DFT results

Crystal  Symmetry  Case  Method  Result
Ir  Fm-3m  interstitial I, most stable site, I next to 6 Ir  r2SCAN  vibrational energy ħω of I in the fixed host (lowest of three modes) 34 meV; vibrational energy ħω of I in the fixed host (middle of three modes) 34 meV; vibrational energy ħω of I in the fixed host (highest of three modes) 34 meV
Al3Sc  Pm-3m  I migration by the interstitial mechanism, at rest I takes a site of Al and pushes that atom out, at the highest saddle for diffusion in three dimensions, I next to 6 Al and 2 Sc, host Al displaced off the lattice sites  r2SCAN  vibrational energy ħω of I in the fixed host (lower of two modes across the path) 16 meV; vibrational energy ħω of I in the fixed host (higher of two modes across the path) 19 meV
TiN  Fm-3m  I trapped at a vacancy of Ti, I next to 6 N and 4 Ti  r2SCAN  vibrational energy ħω of I in the fixed host (lowest of three modes) 22 meV; vibrational energy ħω of I in the fixed host (middle of three modes) 22 meV; vibrational energy ħω of I in the fixed host (highest of three modes) 29 meV
Rh  Fm-3m  I migration by the interstitial mechanism, on the way I takes a site of Rh and pushes that atom out, at the highest saddle for diffusion in three dimensions, I next to 12 Rh, host Rh displaced off the lattice sites  r2SCAN  vibrational energy ħω of I in the fixed host (lowest of three modes) 14 meV; vibrational energy ħω of I in the fixed host (middle of three modes) 15 meV; vibrational energy ħω of I in the fixed host (highest of three modes) 18 meV
Cu  Fm-3m  I_i, most stable site, I takes a site of Cu and pushes that atom out, I next to 13 Cu, host Cu displaced off the lattice sites  r2SCAN  vibrational energy ħω of I in the fixed host (lowest of three modes) 13 meV; vibrational energy ħω of I in the fixed host (middle of three modes) 14 meV; vibrational energy ħω of I in the fixed host (highest of three modes) 14 meV